{"compound": "SrSn3Se4 (strontium tin selenide)", "space_group": "R-3m", "method": "G0W0 with the Wannier-Mott model (from r²SCAN)", "energy of the lowest direct exciton by G0W0 and the Bethe-Salpeter equation [eV]": 0.62}
{"compound": "Y3AlO6 (yttrium aluminum oxide)", "space_group": "Cmc2_1", "method": "G0W0 with the Bethe-Salpeter equation (from r²SCAN)", "energy of the lowest direct exciton by G0W0 and the Bethe-Salpeter equation [eV]": 6.21, "calculated binding energy of the exciton that the optical gap counts [eV]": 0.67}
{"compound": "orthorhombic MoO3", "method": "G0W0 with the Bethe-Salpeter equation (from r²SCAN)", "energy of the lowest direct exciton by G0W0 and the Bethe-Salpeter equation [eV]": 3.67, "calculated binding energy of the exciton that the optical gap counts [eV]": 1.00}
{"compound": "h-YInO3", "method": "G0W0 with the Bethe-Salpeter equation (from r²SCAN)", "energy of the lowest direct exciton by G0W0 and the Bethe-Salpeter equation [eV]": 4.01, "calculated binding energy of the exciton that the optical gap counts [eV]": 0.33}
{"compound": "AgAlO2", "space_group": "Pna21", "method": "G0W0 with the Bethe-Salpeter equation (from r²SCAN)", "energy of the lowest direct exciton by G0W0 and the Bethe-Salpeter equation [eV]": 2.76, "calculated binding energy of the exciton that the optical gap counts [eV]": 0.36}
{"compound": "RbSbB2O6", "space_group": "Pmn21", "method": "G0W0 with the Bethe-Salpeter equation (from r²SCAN)", "energy of the lowest direct exciton by G0W0 and the Bethe-Salpeter equation [eV]": 5.80, "calculated binding energy of the exciton that the optical gap counts [eV]": 1.06}
{"compound": "Hf3SnO8 (hafnium tin oxide)", "space_group": "P2", "method": "G0W0 with the Bethe-Salpeter equation (from r²SCAN)", "energy of the lowest direct exciton by G0W0 and the Bethe-Salpeter equation [eV]": 5.58, "calculated binding energy of the exciton that the optical gap counts [eV]": 0.61}
{"compound": "zircon (ZrSiO4)", "method": "G0W0 with the Bethe-Salpeter equation (from r²SCAN)", "energy of the lowest direct exciton by G0W0 and the Bethe-Salpeter equation [eV]": 6.52, "calculated binding energy of the exciton that the optical gap counts [eV]": 1.07}
{"compound": "Y2O2(O2)", "space_group": "C2/m", "method": "G0W0 with the Bethe-Salpeter equation (from r²SCAN)", "energy of the lowest direct exciton by G0W0 and the Bethe-Salpeter equation [eV]": 4.81, "calculated binding energy of the exciton that the optical gap counts [eV]": 1.91}
{"compound": "Na2ReO3 (sodium rhenium oxide)", "space_group": "P6_3/mcm", "method": "G0W0 with the Bethe-Salpeter equation (from r²SCAN)", "energy of the lowest direct exciton by G0W0 and the Bethe-Salpeter equation [eV]": 2.38}
{"compound": "ilmenite-type NaBiO3", "method": "G0W0 with the Bethe-Salpeter equation (from r²SCAN)", "energy of the lowest direct exciton by G0W0 and the Bethe-Salpeter equation [eV]": 2.90, "calculated binding energy of the exciton that the optical gap counts [eV]": 0.46}
{"compound": "BaAl2Sb2O7", "space_group": "R32", "method": "G0W0 with the Bethe-Salpeter equation (from r²SCAN)", "energy of the lowest direct exciton by G0W0 and the Bethe-Salpeter equation [eV]": 4.97, "calculated binding energy of the exciton that the optical gap counts [eV]": 0.97}